DFT results

compound, symmetry, system, functional, remark, A_iso(²⁹Si) [MHz], ²⁹Si dipolar hyperfine coupling T (A∥ = a_iso + 2T) [MHz]
β-trisilicon tetranitride, -, "N_Si center, charge 0, spin 1/2, about C1 symmetry, nucleus: Si with 4 N at 1.72 to 1.79 Å, 2.76 Å from the atom with the most spin", HSE06, the isotropic part lacks core polarization, -4.40, -1.51
elemental silicon-I, -, "Zn_Si–H_i complex, charge 0, spin 1/2, about C1 symmetry, nucleus: Si with 4 Si at 2.35 to 2.36 Å, 3.76 Å from the atom with the most spin", DD-PBE0 on HSE06 geometries, probably depends on the cell's size; the isotropic part lacks core polarization, -6.35, -3.44
4H-carborundum, P63mc, "Co_i center, 4H polytype, charge +1, spin 1, about C3v symmetry, nucleus: Si with 4 C at 1.86 to 1.93 Å and 1 Co at 2.52 Å, 2.52 Å from the atom with the most spin, mean of 3 alike", r²SCAN on HSE06 geometries, the isotropic part lacks core polarization, -7.37, -0.83
sinoite (disilicon dinitride oxide), -, "V_O center, charge -1, spin 1/2, about C1 symmetry, nucleus: Si with 3 N at 1.79 to 1.83 Å and 1 Si at 2.38 Å, 2.38 Å from the atom with the most spin", r²SCAN on HSE06 geometries, the isotropic part lacks core polarization, -9.51, -18.5
alpha-quartz SiO2, P3221, "Be on Si's site, charge -1, spin 1/2, about C1 symmetry, nucleus: Si with 4 O at 1.61 to 1.62 Å, 1.61 Å from the atom with the most spin", r²SCAN on HSE06 geometries, the isotropic part lacks core polarization, 21.4, 0.90
zinc-blende Si0.5Ge0.5, -, "V_Si–H_i complex, an ordered alloy, charge 0, spin 1/2, about Cs symmetry, nucleus: Si with 4 Ge at 2.40 Å, 6.05 Å from the atom with the most spin", HSE06, the isotropic part lacks core polarization, -11.6, -2.13